Computed values

crystal  method  log10 p (cm^-3)  log10 of the solubility limit in cm⁻³  chemical potential excess over saturation [eV]
10^19.8 cm⁻³ Nb-doped WSe2 from growth at 1100 °C and anion share 0.76  VASP (PBEsol with hybrid band edges)  19.00  20.83  -0.692